Calculated properties

## Mn2 Nb1 Ni9 (P4/mmm)
r2SCAN results
V/N: 11.5 A^3/atom

## La2 Ru1 Zn2 (C2/m)
r2SCAN results
V/N: 23.6 A^3/atom

## Cl5 Cs1 In4 (C2/m)
r2SCAN+rVV10 results
V/N: 33.3 A^3/atom

## Co4 Fe3 (R3m)
r2SCAN results
V/N: 11.3 A^3/atom

## Na2Ag2USe4 (C2/m)
r2SCAN results
V/N: 25.0 A^3/atom

## Ce1 P2 Tc4 (Cmmm)
r2SCAN results
V/N: 15.9 A^3/atom

## P₂S₃ (diphosphorus trisulfide) (P2₁/c)
r2SCAN+rVV10 results
V/N: 22.6 A^3/atom

## Fe2 La2 Mg1 (Cmmm)
r2SCAN results
V/N: 25.2 A^3/atom

## Ge1 Ir2 Mg4 Sn1 (P6̄m2)
r2SCAN results
V/N: 18.3 A^3/atom

## C₂₀H₂₄Mo₂N₂O₈ (P1̄)
r2SCAN+rVV10 results
V/N: 9.6 A^3/atom

## Ca1 Ni4 Sb12 (Im3̄)
r2SCAN results
V/N: 23.4 A^3/atom

## Zr2C (R-3m)
r2SCAN results
V/N: 17.3 A^3/atom

## Ge1 K4 Se6 Si1 (P1)
r2SCAN+rVV10 results
V/N: 30.4 A^3/atom

## Al1 Nb1 Zr2 (Cmcm)
r2SCAN results
V/N: 19.8 A^3/atom

## C₁₈H₁₃ClN₂O (P1̄)
r2SCAN+rVV10 results
V/N: 9.8 A^3/atom

## Cu3 Se2 Te2 Ti1 (Cmm2)
r2SCAN results
V/N: 24.1 A^3/atom